First-principles data

At the r2SCAN+rVV10 level, sodium thallium sulfide (NaTlS3) [Cmc2_1, no. 36] shows a magnetic moment of 0.0 μB per atom.
According to HSE06+D3, SrB2Se4 [I422, no. 97] has a magnetic moment of 0.0 μB per atom.
At the r2SCAN+rVV10 level, Sc3AsTe3 [I4_132, no. 214] shows a magnetic moment of 0.0 μB per atom.
At the r2SCANh level, PbSb2O6-type strontium metaantimonate [P-31m, no. 162] shows a magnetic moment of 0.0 μB per atom.